| Formula | Case | Method | Remark | Result |
|---|---|---|---|---|
| amorphous In-Ga-Zn-O (In:Ga:Zn = 2:2:1) | O atom (bonded to 1 In, 1 Ga and 1 Zn at 1.85 to 2.10 Å), pristine, quenched model 3 | r2SCAN with semicore states | such values missed their lab check; a learned potential made the glass | C_Q (e²qQ/h) of ¹⁷O 5.03 MHz |
| amorphous InGaZnO4 of low density (5.24 g/cm³) | O atom (bonded to 2 In and 1 Zn at 1.86 to 2.06 Å), defect-free, quenched sample 1 | LAK on r2SCAN geometries | such values missed their lab check; a learned potential made the glass | C_Q (e²qQ/h) of ¹⁷O 2.75 MHz |
| amorphous In-Ga-Zn-O (In:Ga:Zn = 10:1:1) | O atom (bonded to 4 In; 2.65 Å from the defect) at interstitial H (charge -1; as H on metal; nearest metals In at 1.8 Å, In at 2.0 Å, Ga at 3.2 Å, In at 3.3 Å and Zn at 3.5 Å) | LAK on r2SCAN geometries | such values missed their lab check; a learned potential made the glass; usually not the lowest form at this charge | C_Q (e²qQ/h) of ¹⁷O 3.11 MHz |
| amorphous In-Ga-Zn-O (In:Ga:Zn = 2:1:2) | O atom (bonded to 2 In, 1 Ga and 1 Zn; 3.96 Å from the defect) at interstitial H (charge +1; as a hydroxyl; nearest metals Zn at 2.4 Å, Zn at 2.5 Å, In at 2.8 Å, Ga at 3.0 Å and In at 3.1 Å) | DFT-r2SCAN | such values missed their lab check; a learned potential made the glass | C_Q (e²qQ/h) of ¹⁷O 1.33 MHz; electric-field-gradient (EFG) asymmetry η 0.51 |
| amorphous In-Ga-Zn-O (In:Ga:Zn = 3:1:2) | O atom (bonded to 1 In, 1 Ga and 2 Zn; 3.79 Å from the defect) at an O vacancy holding one H (charge -1; as H on metal; the missing O was bonded to 2 In, 1 Ga and 1 Zn; nearest metals Zn at 1.9 Å, Ga at 2.0 Å, In at 2.1 Å, In at 2.4 Å and Ga at 3.4 Å) | DFT-r2SCAN | such values missed their lab check; a learned potential made the glass; it may ionize in a larger cell; metals trap two of the electrons, and in HSE06 such forms are almost never as stable as charge +1 | C_Q (e²qQ/h) of ¹⁷O 2.38 MHz; electric-field-gradient (EFG) asymmetry η 0.34 |
| amorphous In-Ga-Zn-O (In:Ga:Zn = 2:1:1) | O atom (bonded to 1 In, 1 Ga and 1 Zn at 1.84 to 2.15 Å), pristine, quenched model 4 | DFT-r2SCAN | such values missed their lab check; a learned potential made the glass | C_Q (e²qQ/h) of ¹⁷O 5.14 MHz; electric-field-gradient (EFG) asymmetry η 0.49 |
| a-In₂O₃ | O atom (bonded to 3 In; 3.83 Å from the defect) at interstitial H (charge -1; as a hydroxyl; nearest metals In at 2.6 Å, In at 2.7 Å, In at 2.8 Å, In at 2.9 Å and In at 2.9 Å) | LAK on r2SCAN geometries | such values missed their lab check; a learned potential made the glass; it may ionize in a larger cell; metals trap two of the electrons, and in HSE06 such forms are almost never as stable as charge +1; includes a lasting rearrangement of the glass | C_Q (e²qQ/h) of ¹⁷O 4.59 MHz |